1. Bi2Te7Cl8 in P-1: r2SCAN+rVV10 distance to the next valence band 0.14 eV
2. Cs4F10Mg3 in Cmce, orthorhombic: DFT (r2SCAN) distance to the next valence band 0.00 eV
3. AgCsHgS2 in Cmme, orthorhombic: r2SCAN+rVV10 distance to the next valence band 0.29 eV
4. CuLa3O2S3 in Pnma, orthorhombic: DFT (r2SCAN) distance to the next valence band 0.00 eV
5. Cl8CoLi5 in Cmmm, orthorhombic: r2SCAN+U distance to the next valence band 0.00 eV
6. C10H12BN3O2 in Pc, monoclinic: r2SCAN+rVV10 distance to the next valence band 0.00 eV
7. ordered AgI0.25Br0.75 in I-42m, tetragonal: r2SCAN+rVV10 distance to the next valence band 0.00 eV
8. C6H14N8O4 in P2_1/c, monoclinic: r2SCAN+rVV10 distance to the next valence band 0.00 eV
9. AuBiRb2 in Cmcm, orthorhombic: r2SCAN+rVV10 distance to the next valence band 0.39 eV
10. C9H14O6 in P2_1, monoclinic: r2SCAN+rVV10 distance to the next valence band 0.08 eV
11. Ba10ClF4N5 in R-3m, rhombohedral: DFT (r2SCAN) distance to the next valence band 0.01 eV
12. LaPt2Sn2Ta in Pmn2_1, orthorhombic: DFT (r2SCAN) distance to the next valence band 0.12 eV
13. InO8RbW2 in P-3m1, trigonal: DFT (r2SCAN) distance to the next valence band 0.00 eV
14. Au3CsRb2 in P4/mmm, tetragonal: DFT (r2SCAN) distance to the next valence band 1.00 eV
15. InO4ScZn in Imma, orthorhombic: DFT (r2SCAN) distance to the next valence band 0.00 eV
16. Na4O(CO3) in P1: DFT (r2SCAN) distance to the next valence band 0.41 eV